First-principles data

Within HISS, O_i defect in amorphous In-Ga oxide, cation ratio In:Ga = 2:1 (Fermi energy at the conduction band edge, ½O2 reference, site relaxing to an O–O peroxide dimer in the 0 charge state, with Ga at 1.98 Å and In at 2.26 Å on one end, two In at 2.22 and 2.24 Å on the other) (remark: a learned potential made the glass; not checked against measurements, and a related check on crystals missed; a single hole may be bound too weakly; one site in one model) is found to have a charged-state formation energy (q = -1) of 0.21 eV. P on O's site in monoclinic HfO2 (P21/c) (charge 0, spin 1/2, on the O site with 3 Hf at a mean 2.08 Å, about C1 symmetry, nucleus: O with 4 Hf at 2.16 to 2.24 Å, 2.76 Å from the atom with the most spin) was studied in r2SCAN on HSE06 geometries (remark: this charge is never the stable one; in a test radical the isotropic part was over 25% off the all-electron value), where its isotropic hyperfine parameter a for ¹⁷O equals -43.9 MHz and its anisotropic ¹⁷O hyperfine coupling constant b (A∥ = a + 2b) equals -10.7 MHz. HfO2 (polar orthorhombic Pca2₁) doped with Pb on 3.12% of the cation sublattice and charge-balanced by vacancies on 1.56% of O sites (stress-free, single Hf31PbO63 special quasirandom structure, collective polarization reversal through the Pbcm intermediate with oxygen crossing the cation planes) was studied in GGA-PBEsol (remark: the same calculation in r2SCAN+rVV10 missed its lab check; real films switch at far lower fields), where its intrinsic coercive field from the maximum slope of the switching path, forward equals 20.7 MV/cm and its Ec (intrinsic, max. path slope, backward) equals 18.6 MV/cm. Within r2SCAN meta-GGA, Cu (Fm-3m) (under a constant hydrostatic pressure of 8 GPa, in tension along [111], other stresses relaxed, stress and strain counted from the hydrostatic state) (remark: past the first instability in r2SCAN) is found to have a H(ε = 12.5%) − H(ε = 0) in tension of 117.8 meV/atom, a H(ε = 15%) − H(ε = 0) in tension of 160.4 meV/atom, a H(ε = 17.5%) − H(ε = 0) in tension of 206.2 meV/atom, a H(ε = 20%) − H(ε = 0) in tension of 254.3 meV/atom, a H(ε = 22.5%) − H(ε = 0) in tension of 303.8 meV/atom and a H(ε = 25%) − H(ε = 0) in tension of 353.6 meV/atom. Within rev-vdW-DF2, the reaction MoO(NH2)* → Mo(NH2)* + O* on Mo/N-terminated β-Mo2N(001) is found to have a stretched Mo-O bond length in the TS geometry (bond breaking) of 2.88 angstrom, a ν_imag of the transition state (magnitude, slab frozen) of 64 cm-1, a net QTAIM charge on the adsorbate in the transition state of -0.94 e and a ΔZPE‡ (forward) of -0.02 eV. Within r2SCAN meta-GGA, an O atom (bonded to 3 In and 1 Zn; to 2 In and 1 Zn without the defect; 3.90 Å from the defect) at an O vacancy holding one H (charge -1; as H on metal; the missing O was bonded to 1 In, 1 Ga and 1 Zn; nearest metals Zn at 1.8 Å, In at 2.4 Å, Ga at 2.8 Å, In at 2.9 Å and Zn at 3.0 Å) in InGaZnO4 in a low-density amorphous state at 5.53 g/cm³ (remark: such values missed their lab check; a learned potential made the glass; metals trap two of the electrons, and in HSE06 such forms are almost never as stable as charge +1; includes a lasting rearrangement of the glass) is found to have a NQCC C_Q for ¹⁷O of -3.50 MHz and an asymmetry parameter η of the electric field gradient tensor of 0.39. The band of the rock of NH2 bonded to Si (the lower in wavenumber of 2 such; one mode per cell) at the reacting site after the step N-MoF5* + N2H4 → N-MoF4(NHNH2)* + HF (earlier: MoF6 binds at N-H and loses F as HF; one surface proton had also moved) on β-Si3N4(0001) with 6.0 NH2 and 6.0 NH per nm² (1.5 nm² cell) was studied in GGA-PBEsol (remark: such values missed their lab check in r2SCAN+rVV10; the product may have lower forms; less sure, as it couples to atoms that were held), where its harmonic frequency equals 740 cm-1. An O atom (bonded to 4 Zn; 2.97 Å from the defect) at an O vacancy (charge +2; the missing O was bonded to 3 In and 2 Zn; nearest metals In at 2.5 Å, In at 2.5 Å, Zn at 2.5 Å, In at 2.6 Å and Zn at 2.7 Å) in a-In-Zn-O (cation ratio In:Zn = 1:5) was studied in r2SCAN meta-GGA (remark: such values missed their lab check; a learned potential made the glass), where its NQCC C_Q for ¹⁷O equals 4.32 MHz and its asymmetry parameter η of the electric field gradient tensor equals 0.08. Within GGA-PBEsol, polar orthorhombic (Pca21) ZrO2 with Al on 6.25% of the cation sites, compensating vacancies on 1.56% of the O sites and uncompensated vacancies on 3.12% of the O sites (stress-free, one quasi-random Zr30Al2O61 cell, single domain, axis 1 the long one and 3 along the polarization as counted from fluorite) (remark: not checked against measurements) is found to have an elastic modulus C11 of 332 GPa, an elastic modulus C22 of 357 GPa, an elastic modulus C33 of 350 GPa, an elastic modulus C23 of 126 GPa, an elastic modulus C13 of 111 GPa and an elastic modulus C12 of 139 GPa. Within harmonic transition-state theory on optB88-vdW//rev-vdW-DF2, the reaction Ir(MeCp)(chd)* + H* → Ir(chd)* + MeCpH* on Ir(211) (MeCpH: 1-methylcyclopentadiene, chd: 1,3-cyclohexadiene) (remark: the same calculation in rev-vdW-DF2 missed its lab check on barriers; the saddle is only one stage's, and another may be higher; DFT didn't follow the whole path) is found to have a log10 k_fwd (s⁻¹ per site, unit coverages) at 200 °C of -11.4, a log10 k_fwd (s⁻¹ per site, unit coverages) at 300 °C of -7.2, a log10 k_fwd (s⁻¹ per site, unit coverages) at 400 °C of -4.3 and a common logarithm of the rate constant of the back reaction in s⁻¹ per site, at 300 °C and unit coverages of -16.2. a free-standing Hf0.5Zr0.5O2 slab (parent phase: tetragonal P42/nmc, orientation: (100), cation layers: 8) (indexed on a 3.6 × 3.6 × 5.2 Å cell, Hf and Zr in alternate planes, in-plane lattice relaxed, with areas as cut, bare) was studied in r2SCAN+rVV10 (remark: not checked against measurements; the film left that phase as it relaxed, and what it became depends on the search), where its average nearest-neighbour bond length in cation plane 1 counted inwards from the surface (mean of upper and lower faces) equals 2.108 angstrom, its average nearest-neighbour bond length in cation plane 2 counted inwards from the surface (mean of upper and lower faces) equals 2.137 angstrom, its average nearest-neighbour bond length in cation plane 3 counted inwards from the surface (mean of upper and lower faces) equals 2.122 angstrom and its average nearest-neighbour bond length in cation plane 4 counted inwards from the surface (mean of upper and lower faces) equals 2.126 angstrom. The initial uptake of bis(ethylcyclopentadienyl)ruthenium after the inhibitor trimethoxy(phenyl)silane (100 Pa; a layer with a one-molecule gap in each cell wherever it stays) on bare TiN(100) versus methylated amorphous SiO2 (a model of SiOCH), with 2.8 Si-CH3 and 1.4 OH per nm² (p_precursor = 10 Pa) was studied in transition-state theory on rev-vdW-DF2//r2SCAN+rVV10 (no better than guessing on published processes) (remark: this method missed its lab check on sticking probabilities; first steps on ideal surfaces, not a film's selectivity; one patch of a glass that a learned potential made; the limits are for a further step that takes 1 s or no time; the slab may have a lower form; this approach missed its lab check on selectivity; uptake on SiOCH may be too high; uptake on TiN(100) is rough), where its lower bound of log10 of the TiN(100)-to-SiOCH uptake-rate ratio at 150 °C equals 14.1, its lower bound of log10 of the TiN(100)-to-SiOCH uptake-rate ratio at 250 °C equals 9.2, its lower bound of log10 of the TiN(100)-to-SiOCH uptake-rate ratio at 350 °C equals 7.1, its upper limit of log10 of the uptake rate on TiN(100) over that on SiOCH at 150 °C equals 17.1, its upper limit of log10 of the uptake rate on TiN(100) over that on SiOCH at 250 °C equals 12.3 and its upper limit of log10 of the uptake rate on TiN(100) over that on SiOCH at 350 °C equals 9.7. Within PBE0-D3(BJ)//ωB97X-D3(BJ), an intermediate of the gas-phase ligand exchange TiCpCl3 + AlH3 → TiHCpCl2 + AlH2Cl (singlet, with both the reactant and the product bonds) (remark: not checked against measurements) is found to have a relative enthalpy ΔH at 298 K (isolated reactants taken as zero) of -96.4 kJ mol⁻¹. Within r2SCAN meta-GGA, P63mc ZnO containing 2.6×10²¹ cm⁻³ of Sb_Zn substitutional defects (6.25% of Zn sites) (periodic array of neutral dopants, at the undoped r2SCAN lattice, site symmetry 1, no spin-orbit coupling) (remark: the same calculation in HSE06 missed its lab check; another form is close in energy, and other methods may prefer it) is found to have a c-axis optical effective mass of the undoped host at the same electron density in the rigid-band approximation of 0.570 m₀ and a rigid-band optical mass m*_opt perpendicular to c of the undoped crystal at matched electron density of 0.592 m₀. Within HSE06 hybrid DFT, S on O's site in monoclinic ZrO2 (P21/c) (on the O site with 3 Zr neighbours at a mean 2.09 Å, net spin 0 μB at charge +4 and 1 μB at charge +3) (remark: it has rearranged away from the named sites; one charge is never the lowest (negative U); one vibration describes it poorly; the host also self-traps holes; such barriers missed their lab check, and real ones can be far lower) is found to have a classical hole capture barrier at charge +3 from the configuration coordinate diagram of 0.04 eV and a Marcus barrier height for hole trapping at the defect with charge +3 of 0.00 eV. the reaction chain-C6* → 2 CCC* on Si-terminated Mo3Si(110) (chain-C6: a chain of bare carbon atoms) was studied in RPBE//rev-vdW-DF2 (remark: not checked against measurements), where its surface reaction energy ΔE, each adsorbate in its own cell equals 0.71 eV. Within scalar-relativistic MP2, a single gas-phase pair of neutral Cs and Bi atoms (lowest state found, E(AB) − E(A) − E(B)) (remark: not checked against measurements; lacks spin-orbit coupling, which matters here) is found to have a pair potential V(r) at r = 1.2 Å of 181.5 eV, a pair potential V(r) at r = 1.3 Å of 125.0 eV, a pair potential V(r) at r = 1.4 Å of 87.38 eV, a pair potential V(r) at r = 1.5 Å of 61.61 eV, a pair potential V(r) at r = 1.6 Å of 43.58 eV and a pair potential V(r) at r = 1.8 Å of 21.72 eV. Within HISS, an O vacancy with added N near the interface of amorphous SiO2 on amorphous InGaZnO4 (model 2) (0.5 Å into the amorphous InGaZnO4 from interface 2) (remark: one site in one model; includes a wider rearrangement of the stack; the same calculation in HSE06 missed its lab check) is found to have a +2/-1 trap level above the valence band edge of amorphous InGaZnO4 of 2.06 eV. A Zn atom (bonded to 4 O at 1.94 to 2.07 Å) in amorphous indium gallium zinc oxide with an atomic ratio of In:Ga:Zn = 5:1:6 (quenched structure 4, no defects) was studied in r2SCAN meta-GGA (remark: such values missed their lab check; a learned potential made the glass), where its C_Q (e²qQ/h) of ⁶⁷Zn equals -23.8 MHz and its asymmetry parameter η of the electric field gradient tensor equals 0.43. B at the coincidence interface of Rh(111) with Ti-terminated TiN(111) (one solute atom per 1.00 nm², matched at 16:13 surface cells, rotated by 13.9°, TiN strained by -0.4% and -0.4%) was studied in RPBE (remark: not checked against measurements; an idealized interface, with no sites tried inside the TiN), where its segregation energy at the most stable site, relative to an interstitial site in bulk Rh (negative = favorable segregation) equals -0.29 eV. Within rev-vdW-DF2, an ordered monolayer of the phosphonic acid C7H9O3P (R-PO(OH)2 → RPO3H* + H*, R = benzyl, H* on a surface anion) on bare wurtzite ZnO(10-10) (3.98 molecules per nm², 2 per cell) (remark: not checked against measurements; protons moved, so the layer isn't quite the equation's product) is found to have a SAM formation energy per molecule vs the unfunctionalized surface and gas-phase precursor (negative if exothermic) of -3.25 eV and a monolayer formation energy per unit area from the uncoated surface and the gas (negative if favourable) of -12.9 eV/nm². N2H4* decomposition to 2 NH2* on the (110) surface of molybdenum already carrying 2.3 cyclopentadienyl (Cp) groups per square nanometer (A = 1.75 nm²) was studied in RPBE//rev-vdW-DF2 (remark: the clean surface's cell may differ in width), where its difference in gas-referenced transition-state energy between the covered and clean surfaces (covered − clean) equals 0.71 eV. the clean TiN(100) surface with an adsorbed Pt_4 cluster (most stable cluster geometry obtained, surface reaction not included) was studied in GGA-PBEsol (remark: the same calculation in r2SCAN+rVV10 missed its lab check; a larger cell may hold a lower, longer shape; the program warned about an electronic state), where its binding energy per atom relative to free atoms (positive = bound) equals 5.28 eV. Within ωB97M-V/SMD//B3LYP-D4, the H3PO4-induced splitting of the Si–N bond in a water-solvated silicon nitride cluster (Si(NH2)(OH)2-NH2) (associative attack at 1 molar etchant, with 3 more water molecules included explicitly) (remark: this method missed its lab check; ωB97M-V's Si-N barriers are far below those from measured etch rates) is found to have an effective activation Gibbs energy at 25 °C (maximum rise above the lowest preceding minimum, reactants included) of 34.5 kJ mol⁻¹ and a decadic logarithm of the Eyring–Polanyi rate per bond in s⁻¹ at 25 °C with etchant at 1 mol dm⁻³ of 6.7.